First-principles data

trigonal Al₃Ni₂ in P3̄m1, beryllium on the nickel site (BeNi) by r2SCAN meta-GGA => local magnetic moment on Be 0 μ_B, relaxation volume ΔV_rel 0.2 Å³, shortest Be-Al interatomic distance 2.38 Å, shortest Be-Ni interatomic distance 2.59 Å